When a •N≡Ga2Al dangling bond with an added F, near the interface of SiO₂ on polar-face Al₀.₂₅Ga₀.₇₅N (1.1 Å into the Al0.25Ga0.75N from interface 2, the N face, (000-1), of Al0.25Ga0.75N against SiO2) is calculated with HSE06 (remark: one site in one model; the site was built around H, so may be tight; a lower structure may be missing; the passivant doesn't stay bonded at the defect; the defect moves or rebonds away from this site; not checked against measurements), the binding energy of F (positive for bound) referenced to the F interstitial 4.8 Å deep in Al₀.₂₅Ga₀.₇₅N, EF at the conduction-band minimum of Al₀.₂₅Ga₀.₇₅N is 0.43 eV.